Computed values

DFT (PBE) gives Zn3Ge3P4F4 (Imm2) (at 6 GPa) a density of 4.678 g/cm³, a mean distance to the nearest neighbour of 2.286 Å, a shortest distance from F to its first shell of neighbours of 2.194 Å and a change in volume of -19.04 %.